First-principles data

* hafnium zirconium oxide (HfZrO$_4$) [Pban, No. 50], (100) surface: r2SCAN surface energy γ 1.43 J m⁻²
* cubic BaMoO$_3$ (211) surface: r2SCAN vacuum work function 3.30 eV
* Zr$_5$In$_7$Ga$_5$Sn$_3$ intermetallic [F222, No. 22], (051) surface: r2SCAN surface energy γ 1.01 J m⁻²
* Lu$_3$Co intermetallic [Pnma, No. 62]: r2SCAN mass per unit volume 10.47 g/cc, energy relative to the most stable decomposition products 9 meV atom⁻¹, E$_{coh}$ per atom 4.52 eV per atom, DOS at the Fermi level 0.94 per eV per atom
* zinc molybdenum nitride (ZnMoN$_2$) [P6$_3$mc, No. 186], (10$\bar{1}$3) surface: r2SCAN surface energy γ 2.22 J m⁻²
* PtSi2 [P21/c]: r2SCAN cell volume per atom 16.0 A^3/atom
* scandium zirconium cobalt silicide (Sc$_2$ZrCo$_3$Si$_3$) [Pnma, No. 62]: r2SCAN magnetic moment per atom 0.00 μB per atom
* Al₄SbSiTe₃ [C2/m, #12]: DD-RSH-CAM with spin-orbit coupling computed energy gap 1.39 eV
* cesium protactinium oxide (CsPa$_3$O$_8$) [R$\bar{3}$m, No. 166]: r2SCAN+rVV10 cell volume per atom 15.5 A^3/atom
* Hf$_2$N$_2$Po [I4/mmm, No. 139]: r2SCAN computed energy gap 0.00 eV
* scandium titanium iridium nitride (Sc$_6$Ti$_{20}$IrN$_{27}$) [Fm$\bar{3}$m, No. 225], neutral $\mathrm{V_{N}}$: r2SCAN ΔM$_{tot}$ per vacancy 0.00 Bohr magnetons
* B2 HfCo [Pm$\bar{3}$m, No. 221]: r2SCAN bulk modulus B$_0$ 152 GPa